{"compound": "Si(100)-(2×1):Cl with one Cl per dimer atom", "system": "etch step (*Ge)(*Si)SiCl2 + Cl2(g) → (*Ge)SiCl3 + *SiCl (Cl2 breaking the Si-Si back bond; once the site has reacted with 1 Cl2; Ge in place of one of the site's Si neighbours), 1.18 nm² cell", "method": "r2SCAN+rVV10", "remark": "includes the strain of a crowded layer", "shift in the out-of-plane dipole per cell relative to the pre-step surface (positive toward vacuum, after reaction and loss of any volatile product) [e Å]": -0.02}
{"compound": "reaction Ni(acac)2* + H* → Ni(acac)* + Hacac* on Al-terminated Ni2Al3(10-11)", "system": "Hacac: acetylacetone (enol), acac: acetylacetonate", "method": "harmonic transition-state theory on r2SCAN+rVV10//rev-vdW-DF2", "remark": "the same calculation in rev-vdW-DF2 missed its lab check on barriers; a much lower path may exist; only an estimate, as no saddle converged", "log10 of the forward rate coefficient in s⁻¹ per surface site at 200 °C, for unit coverages of the reactants": -22.7, "log10 of the forward rate coefficient in s⁻¹ per surface site at 300 °C, for unit coverages of the reactants": -16.4, "log10 of the forward rate coefficient in s⁻¹ per surface site at 400 °C, for unit coverages of the reactants": -12.0, "log10 of the reverse rate constant in s⁻¹ at 300 °C, per site at unit coverages": -18.7}
{"compound": "bare WC(0001), ending in W", "system": "ordered monolayer of the carboxylic acid C19H38O2 (R-COOH → RCOO* + ½ H2, R = octadecyl), 3.9 molecules per nm², 2 per cell", "method": "r2SCAN+rVV10 on rev-vdW-DF2 geometries", "remark": "not checked against measurements; a carboxylate has bent over, and binds through its carbon too", "SAM formation energy per molecule vs the unfunctionalized surface and gas-phase precursor (negative if exothermic) [eV]": -3.43}
{"compound": "4H-SiC", "space_group": "P63mc", "system": "Mg on Si's site next to interstitial C, on the quasi-cubic site of Si, net spin 0 μB at charge 0 and 1 μB at charge -1", "method": "HISS", "ΔQ (0/-1) [amu^½ Å]": 2.43, "largest atomic displacement between the 0 and -1 charge states [Å]": 0.51}
{"compound": "H/Nb(110) with 6.5 H atoms nm⁻² adsorbed on the originally clean surface", "system": "reaction 1/2 H2(g) → H(surface), 0.92 nm² cell", "method": "r2SCAN+rVV10", "remark": "this method missed its lab check", "mean energy of reaction for building up this coverage from zero [eV]": -1.10, "mean energy of reaction for raising the coverage from 4.3 per nm² to this value [eV]": -1.11}
{"compound": "Ba-alloyed rock-salt MgO containing 4 Ba in place of Mg per 16 formula units", "system": "one quasi-random cell, stress-free, space group P1", "method": "r2SCAN+rVV10", "remark": "not checked against measurements; the rock-salt cell is probably only metastable; the rock-salt cell is partly reconstructed", "maximum displacement of barium atoms from their ideal sites [Å]": 0.86}
{"compound": "N vacancy near the interface of SiO2 on Si3N4 (model 2)", "system": "1.2 Å into the amorphous Si3N4 from interface 2, at a site bonded to 3 Si", "method": "HISS", "remark": "one site in one model; a metastable level in HSE06; the same calculation in HSE06 missed its lab check", "trap energy ET − EV for the 0/-1 transition, with respect to the a-Si3N4 valence band [eV]": 1.90}
{"compound": "H/Mo(110) at a coverage of 1.2 atoms/nm²", "system": "recoil ejection of Mo from the surface, kick along the outward normal to the Mo atom, which has 10 Mo-Mo and 1 Mo-H bonds to the surface and lies 1.11 Å below the highest atom, 0.84 nm² cell at 0 K, one trajectory after a recoil of 7.981 eV", "method": "r2SCAN molecular dynamics", "restoring force F acting on the recoiling Mo atom at 13.99 fs [eV/Å]": 2.76, "restoring force F acting on the recoiling Mo atom at 27.19 fs [eV/Å]": 2.26, "restoring force F acting on the recoiling Mo atom at 42.59 fs [eV/Å]": 2.37, "restoring force F acting on the recoiling Mo atom at 60.19 fs [eV/Å]": 2.20, "restoring force F acting on the recoiling Mo atom at 79.99 fs [eV/Å]": 1.96, "restoring force F acting on the recoiling Mo atom at 106.39 fs [eV/Å]": 1.45}
{"compound": "aqueous conversion of [La(C4H5O6)(H2O)8]²⁺ (tricapped trigonal prismatic, singlet, ligand bound by 1 carboxyl O, protonated at alcohol O ×2 and carboxyl O) to [La(C4H5O6)(H2O)7]²⁺ (square antiprismatic, singlet, ligand bound by 1 carboxyl O, protonated at alcohol O ×2 and carboxyl O)", "system": "balanced by liquid water; ligand, in any protonation state: L-tartrate", "method": "ωB97M-V/SMD//B3LYP-D4 with 12 explicit outer waters and a learned potential's vibrations", "remark": "not checked against measurements; unsure by about 10 kJ/mol", "standard ΔG at 25 °C [kJ/mol]": 5.0}
{"compound": "In-Ga-O in the amorphous phase (In:Ga at. ratio 2:1)", "system": "O atom (bonded to 3 In and 1 Ga at 1.86 to 2.50 Å), defect-free, quenched sample 4", "method": "r2SCAN with semicore states", "remark": "such values missed their lab check; a learned potential made the glass", "NQCC C_Q for ¹⁷O [MHz]": -3.20}
{"compound": "wurtzite aluminium nitride", "space_group": "P6_3mc, hexagonal", "system": "Pt_Al defect, charge +1, 2 unpaired electrons", "method": "r2SCAN", "minimum platinum–nitrogen separation r_min [Å]": 2.04, "k_stretch(Pt–N) for the nearest N [eV/Å²]": 10.0, "d(Pt–N) for the 2nd–4th nearest N atoms [Å]": 2.06, "radial force constant kr between Pt and each of the 2nd to 4th closest neighbouring N atoms [eV/Å²]": 6.4}
{"compound": "cubic gold (Au)", "space_group": "Fm-3m, cubic", "system": "beryllium diffusion by exchange with a vacancy, on Au's site, paired with a vacancy of Au", "method": "PBEsol on r2SCAN geometries", "remark": "the same calculation in r2SCAN missed its lab check on differences between solutes", "activation energy of diffusion with equilibrium vacancies [eV]": 0.76, "activation energy of diffusion at a fixed vacancy concentration [eV]": 0.10}
{"compound": "InGaZnO4 in a low-density amorphous state at 5.53 g/cm³", "system": "Ga atom (neighbours O at 1.81, 1.84, 1.87 and 1.90 Å; nearest metal Zn at 3.18 Å; 4.14 Å from the defect) at an O vacancy holding one H (charge 0; as H on metal; the missing O was bonded to 4 In; nearest metals In at 2.2 Å, In at 2.3 Å, In at 2.6 Å, In at 2.7 Å and Ga at 3.6 Å)", "method": "r2SCAN", "remark": "not checked against measurements; a learned potential made the glass; this method's Ga and In couplings were 30 to 70% too small in two measured radicals; the isotropic part lacks core polarization; this form is never the stable one in HSE06", "A_iso(⁶⁹Ga) [MHz]": 86.2, "principal value of A(⁶⁹Ga) with the smallest magnitude [MHz]": 82.5, "⁶⁹Ga hyperfine principal value (intermediate in magnitude) [MHz]": 82.6, "⁶⁹Ga hyperfine principal value (largest in magnitude) [MHz]": 93.5}
{"compound": "additional O atom in a-Ti42C17N41", "system": "in one cell, at the most stable site, with nearby atoms Ti 1.75, Ti 1.94, N 2.55 Å away, without zero-point energy", "method": "PBEsol on rescaled r2SCAN geometries", "remark": "not checked against measurements; a cell of the glass isn't fully settled; a learned potential made the glass", "E_sol (most stable site, per atom, vs. triplet O2 gas) [eV]": -3.72}
{"compound": "Lu-doped polar orthorhombic HfO2 (Pca2₁) with Lu on 6.25% of cation sites and charge-compensating vacancies on 1.56% of O sites", "system": "clamped to the polar phase's (111) plane at +2% biaxial strain, in its own lowest orientation, one quasi-random Hf30Lu2O63 cell", "method": "LDA", "remark": "not checked against measurements", "short lattice constant of the pseudocubic cell [Å]": 5.028, "middle pseudocubic lattice parameter [Å]": 5.057, "pseudocubic long-axis length [Å]": 5.228}
{"compound": "a shorted capacitor of monoclinic (P21/c) Hf0.5Zr0.5O2 (001) between RuAl(110) electrodes", "system": "8 cation planes thick, ordered alloy, clamped to the polar phase's lattice, twofold axis a along the polar phase's long axis, CsCl-type RuAl strained to fit the film, abrupt single-domain model", "method": "PBEsol on r2SCAN+rVV10 geometries", "remark": "not checked against measurements", "absolute value of the out-of-plane field Ez in the film [MV/cm]": 0.0}
{"compound": "antipolar orthorhombic (Pbca) HfO2 with Er on 6.25% of the cation sites and compensating vacancies on 1.56% of the O sites", "system": "clamped to the polar phase's (111) plane at 0% biaxial strain, in its own lowest orientation, one quasi-random Hf30Er2O63 cell", "method": "PBEsol", "remark": "not checked against measurements", "energy referenced to the polar Pca21 film [meV per formula unit]": -10.9}
{"compound": "hexagonal gallium(III) nitride", "system": "P_N-Be_Ga, in its lowest form at each charge", "method": "r2SCAN", "remark": "not checked against measurements", "P_min (q = +1, EF at VBM), lowest principal value of the elastic dipole tensor Pij (P > 0 for expansion) [eV]": -2.8, "intermediate principal value of the elastic dipole tensor (positive = expansive) for charge state +1, Fermi level at the VBM [eV]": 11.4, "largest eigenvalue of the defect force-dipole tensor at charge +1, with the Fermi level at the valence band edge (positive when the defect expands the lattice) [eV]": 18.2}
{"compound": "cubic platinum dialuminide (PtAl2)", "space_group": "Fm-3m, cubic", "system": "vanadium diffusion by exchange with a vacancy, on Al's site, paired with a vacancy of Al", "method": "PBEsol on r2SCAN geometries", "remark": "the same calculation in r2SCAN missed its lab check", "activation energy of diffusion at a fixed vacancy concentration [eV]": 0.97}
{"compound": "α-quartz silicon dioxide", "system": "Cu_i-C_O, net spin 1 μB at charge -2 and 0 μB at charge -3, in a metastable form at charge -3", "method": "DD-r2SCAN", "remark": "one charge is never the lowest (negative U); an unsure charge correction", "transition level ε(3-/2-) measured from the VBM [eV]": 9.12, "transition level ε(3-/2-) measured down from the CBM [eV]": 1.46}
{"compound": "freestanding rutile-type TiO2 (P42/mnm) nanosheet with (001) faces and a thickness of 10 cation layers", "system": "2×2 cell, with 3 × (O added as a peroxide) on each face per 84 Å² cell", "method": "r2SCAN on r2SCAN+rVV10 geometries", "remark": "not checked against measurements", "surface energy (mean of both faces, relative to the crystal and free O2 at 0 K) [J/m²]": 1.66, "adsorption energy per O atom as peroxide, relative to the bare film and O2 (negative if favorable) [eV]": 0.387, "magnitude of the vacuum-level offset between the two faces [eV]": 0.01}
{"compound": "NbSi2", "space_group": "P6222", "system": "Sn on Si's site", "method": "optB86b-vdW on r2SCAN geometries", "remark": "not checked against measurements", "defect formation energy of dissolved Sn, chemical potentials fixed by bulk Sn and bulk Si [eV]": 1.45}
{"compound": "a-In–Ga–Zn–O with cation ratio In:Ga:Zn = 2:3:1", "system": "O atom (bonded to 1 In and 2 Ga; 2.72 Å from the defect) at an O vacancy holding one H (charge -1; as H on metal; the missing O was bonded to 3 In and 1 Ga; nearest metals Ga at 2.0 Å, In at 2.3 Å, In at 2.3 Å, In at 2.4 Å and Ga at 2.8 Å)", "method": "r2SCAN", "remark": "not checked against measurements; a learned potential made the glass; it may ionize in a larger cell; metals trap two of the electrons, and in HSE06 such forms are almost never as stable as charge +1; includes a lasting rearrangement of the glass; without the cell's charged background, about 0.2 eV higher per unit of positive charge; with the core hole its sign may differ", "initial-state O 1s core-level shift (CLS) from the mean O binding energy in the defect-free film [eV]": -0.13, "defect-induced initial-state shift in the O 1s binding energy of the same atom [eV]": 0.14}
{"compound": "the reaction CH3CH(CH2)CH3* → CH3C(CH2)CH3* + H* on Al-terminated D023-ZrAl3(110)", "method": "harmonic transition-state theory on r2SCAN+rVV10//rev-vdW-DF2", "remark": "the same calculation in rev-vdW-DF2 missed its lab check on barriers", "log10 of the forward rate constant in s⁻¹ at 200 °C": 4.0, "log10 of the forward rate constant in s⁻¹ at 300 °C": 5.5, "log10 of the forward rate constant in s⁻¹ at 400 °C": 6.6, "log10 of the reverse rate constant in s⁻¹ at 300 °C, per site at unit coverages": 6.7}